Computed values

## WMo$_{2}$GeSi$_{5}$ in No. 8
MACE-MPA-0 (machine-learned potential) results
K$_{0}$: 249 GPa

## TiSi$_{2}$O$_{6}$ in No. 21, C222 ordering, 67% unlike pairs
DFT-LDA results
cell volume per atom: 15.5 Å³ per atom

## Ga$_{4}$Al$_{4}$N$_{7}$As in No. 6, -0.8% uniaxial strain parallel to [100]
DFT (PBE) results
D(E) averaged from about 0.4 eV below to about 0.4 eV above E$_{F}$: 0.052 states/eV per atom
strain energy per atom: 0.615 meV atom⁻¹
tension-positive uniaxial stress: -1.806 GPa

## B2 CoSi
DFT (PBEsol) results
D(E) averaged from about 0.2 eV below to about 0.2 eV above E$_{F}$: 0.893 states/eV per atom
spin polarization around the Fermi energy: -53.35 %
maximum local spin moment: 0.473 μ_B

## SiGe7 in Amm2, +2% uniaxial strain along [010]
DFT-LDA results
cell volume per atom: 22.6 Å³ per atom

## YSc2Al2N5 in R3m
DFT (PBE) results
remark: doubtful: the gap is so narrow that the bands may be inverted
harmonic average of the effective mass of holes over crystal directions: 0.406 m₀

## Sr3NbRu2O9 in Cmmm
DFT (PBE) results
D(E) averaged from about 0.4 eV below to about 0.4 eV above E$_{F}$: 0.357 states/eV per atom
spin polarization around the Fermi energy: -39.64 %
maximum local spin moment: 1.045 μ_B

## ordered MgS$_{0.5}$Se$_{0.375}$Te$_{0.125}$ in No. 156, +2.25% biaxial strain parallel to (0001)
PET-OMat-S+D3(BJ) (machine-learned potential) results
cell volume per atom: 25.4 Å³ per atom